Compound; Symmetry; Case; Theory; Remark; Result
(100) HgCd₂Mg₂TeSe₄ surface; C2; 9.7 Å film; r²SCAN; -; "average nearest-neighbour interatomic distance 2.574 Å; distance between the top and bottom atomic planes of the slab 8.680 Å; shortest interatomic distance 2.483 Å"
(110) L10 FeNi surface; P4/mmm; 8.7 Å film; GGA-PBEsol; -; "average nearest-neighbour interatomic distance 2.440 Å; distance between the top and bottom atomic planes of the slab 6.960 Å; shortest interatomic distance 2.423 Å"
gallium(II) sulfide (GaS); R3̄m; 2D sheet, 2 layers; PBE+D3(BJ); -; "average nearest-neighbour interatomic distance 2.359 Å; vertical distance between the top and bottom atoms 12.37 Å; mean spacing of neighbouring layers 7.713 Å"
(100) Zr₄CAs₄ surface; I4/mmm; 7.0 Å film; GGA-PBEsol; -; "average nearest-neighbour interatomic distance 2.456 Å; distance between the top and bottom atomic planes of the slab 5.227 Å; shortest interatomic distance 2.089 Å"
(010) W₃Ta₂ surface; Fmmm; 9.1 Å film; GGA-PBEsol; -; "average nearest-neighbour interatomic distance 2.719 Å; distance between the top and bottom atomic planes of the slab 6.901 Å; shortest interatomic distance 2.688 Å"
AuBr; P42/ncm; sheet, 5 layers; PBE+D3(BJ); doubtful; average nearest-neighbour interatomic distance 2.487 Å
HfTiSi4; C2/m; (001) surface, 12.8 Å film; GGA-PBEsol; -; "average nearest-neighbour interatomic distance 2.493 Å; distance between the top and bottom atomic planes of the slab 11.78 Å; shortest interatomic distance 2.351 Å"
(112̄0) Al₂GaIn₂P₅ surface; R3m; 8.0 Å film; GGA-PBEsol; -; "average nearest-neighbour interatomic distance 2.374 Å; distance between the top and bottom atomic planes of the slab 6.783 Å; shortest interatomic distance 2.319 Å"
(001) MoPt2-type Ni₂V surface; -; 14.8 Å film; LDA; -; "average nearest-neighbour interatomic distance 2.447 Å; distance between the top and bottom atomic planes of the slab 13.49 Å; shortest interatomic distance 2.439 Å"
niobium (Nb); -; thin (111)-oriented layer, about 8 Å thick, with Ta for the outermost Nb; GGA-PBEsol; -; "average nearest-neighbour interatomic distance 2.677 Å; vertical distance between the top and bottom atoms 6.909 Å; nearest-neighbour distance from a substitution site to the rest of the slab 2.583 Å"
ReMo₂NbS₈; Pm; 2D sheet, 2 layers; PBE+D3(BJ); -; "average nearest-neighbour interatomic distance 2.399 Å; vertical distance between the top and bottom atoms 9.246 Å; mean spacing of neighbouring layers 6.030 Å"
zinc oxide (ZnO); -; (101̄0)-oriented surface, 11.2 Å film; GGA-PBEsol; -; "average nearest-neighbour interatomic distance 1.917 Å; distance between the top and bottom atomic planes of the slab 9.349 Å; shortest interatomic distance 1.843 Å"
PtPb4; P4/nbm; (101) surface, 8.9 Å film; GGA-PBEsol; -; "average nearest-neighbour interatomic distance 2.796 Å; distance between the top and bottom atomic planes of the slab 7.257 Å; shortest interatomic distance 2.769 Å"
yttrium oxide (Y₂O₃); R3̄c; (0001)-oriented surface, 5.0 Å film; GGA-PBEsol; -; "average nearest-neighbour interatomic distance 2.095 Å; distance between the top and bottom atomic planes of the slab 3.695 Å; shortest interatomic distance 2.056 Å"
beta-Ge3N4; P63/m; (0001) surface, 7.7 Å film; GGA-PBEsol; -; "average nearest-neighbour interatomic distance 1.798 Å; distance between the top and bottom atomic planes of the slab 6.848 Å; shortest interatomic distance 1.727 Å"
(010) ordered Hf₀.₅Ti₀.₅ surface; Cm; 6.1 Å film; GGA-PBEsol; -; "average nearest-neighbour interatomic distance 2.814 Å; distance between the top and bottom atomic planes of the slab 4.465 Å; shortest interatomic distance 2.754 Å"
In₂Al₄Te₃Se₃; -; 2D sheet; r²SCAN; -; "average nearest-neighbour interatomic distance 2.547 Å; vertical distance between the top and bottom atoms 5.345 Å; lattice parameter along the a axis 4.001 Å; lattice constant b 20.84 Å; average distance between In and its 4 nearest neighbours 2.723 Å; average distance between Al and its 4 nearest neighbours 2.590 Å"
(101̄0) wurtzite zinc sulfide surface; P6₃mc; 13.3 Å film; GGA-PBE; -; "average nearest-neighbour interatomic distance 2.311 Å; distance between the top and bottom atomic planes of the slab 11.42 Å; shortest interatomic distance 2.223 Å"
(110) AgCoFe₂ surface; Pmmm; 8.6 Å film; GGA-PBE; -; "average nearest-neighbour interatomic distance 2.475 Å; distance between the top and bottom atomic planes of the slab 6.998 Å; shortest interatomic distance 2.374 Å"
PbSiCTe; R3m; 2D sheet, 1 layer; rVV10; -; "average nearest-neighbour interatomic distance 2.166 Å; vertical distance between the top and bottom atoms 4.249 Å; lattice parameter along the a axis 3.899 Å"
GaTlSeTe; P3m1; 2D sheet, 2 layers; PBE+D3(BJ); -; "average nearest-neighbour interatomic distance 2.670 Å; vertical distance between the top and bottom atoms 13.74 Å; mean spacing of neighbouring layers 8.447 Å"
(100) ordered PtGe₀.₅Si₀.₅ surface; Pmn2₁; 3.7 Å film; GGA-PBE; -; "average nearest-neighbour interatomic distance 2.457 Å; distance between the top and bottom atomic planes of the slab 2.993 Å; shortest interatomic distance 2.416 Å"
(110) Au₄Mn surface; I4/m; 9.1 Å film; GGA-PBEsol; -; "average nearest-neighbour interatomic distance 2.742 Å; distance between the top and bottom atomic planes of the slab 7.899 Å; shortest interatomic distance 2.690 Å"
(100) WGeSi surface; C2/m; 12.0 Å film; GGA-PBEsol; -; "average nearest-neighbour interatomic distance 2.605 Å; distance between the top and bottom atomic planes of the slab 10.92 Å; shortest interatomic distance 2.529 Å"